Calculated properties

1. GeSiO4 (Cmmm), +0.8% biaxial strain in the (010) plane: r2SCAN meta-GGA longest distance from Si to its first shell of neighbours 1.810 Å, strain normal to the (010) plane -0.214 %
2. Zn4SnGeO8 (F-43m): DD-r2SCANH calculated band gap 3.74 eV
3. strontium hexafluorogermanate (SrGeF₆) (Fm3̄m): PET-MAD-S 1.6 (machine-learned potential) lowest optical phonon at the zone centre (negative if imaginary) -32.15 cm⁻¹
4. WMoIrCo (Pmmm), (001) biaxial strain, ε = +2.4%: r2SCAN meta-GGA volume 14.3 Å³ per atom